TiFe$_2$P$_2$ (#164) by r²SCAN → magnetic moment 0.00 μB/atom
NH$_5$P$_2$ (#15) by r2SCAN+D4 → magnetic moment 0.00 μB/atom
Cu$_2$As (#129) by r²SCAN → magnetic moment 0.00 μB/atom
YSc3O6 (P63/m) by PBE → magnetic moment 0.00 μB/atom
SrBe$_2$F$_6$ (#42) by r²SCAN → magnetic moment 0.00 μB/atom
Na$_3$Mg(CO$_3$)(PO$_4$) (#11) by PBE0 → magnetic moment 0.00 μB/atom
ReAlSi (#129) by r²SCAN → magnetic moment 0.00 μB/atom
rhombohedral GeTe by LDA → magnetic moment 0.00 μB/atom
MnPoBr$_6$ (#148) by r2SCAN+U+rVV10 (remark: the magnetic order is undecided) → magnetic moment 0.00 μB/atom
Mn$_2$InAsTe (#107) by r²SCAN → magnetic moment 0.00 μB/atom
ordered Cs$_{0.5}$K$_{0.5}$SrCl$_3$ (#59) by r2SCAN+rVV10 → magnetic moment 0.00 μB/atom
ordered CuTe$_{0.5}$Se$_{0.5}$ (#4) by r2SCAN+rVV10 → magnetic moment 0.00 μB/atom
CsFeO$_2$ (#62) by PBE → magnetic moment 0.00 μB/atom
ZrRuSiAs (#129) by r²SCAN → magnetic moment 0.00 μB/atom
RuAs$_2$ (#225) by r²SCAN → magnetic moment 0.00 μB/atom
Bi3InSe6 (R3m) by r2SCAN+rVV10 → magnetic moment 0.00 μB/atom